Calculated properties

cubic ordered AlSb<sub>0.125</sub>As<sub>0.875</sub> [F-43m, #216], cobalt dopant on an aluminum site (Co<sub>Al</sub>), an ordered alloy, on the 16e site with 3 As + 1 Sb neighbours at a mean 2.49 Å; HSE06 hybrid DFT (remark: less sure for a partly filled d or f shell; this method missed its lab check); transition level above valence band (0/-1): 0.49 eV; transition level below conduction band (0/-1): 1.17 eV
hexagonal lanthanum(III) oxide, complex formed by a nitrogen dopant on an oxygen site and an aluminum dopant on a lanthanum site (N<sub>O</sub>–Al<sub>La</sub>), charge +4, at a 4-fold site of O, C1 symmetry, local vibrational mode: the 3rd highest of 6, mainly a stretch of O-Al; RPBE at r2SCAN's lattice (remark: its lab check passed, but had no case like this); harmonic wavenumber: 744 cm-1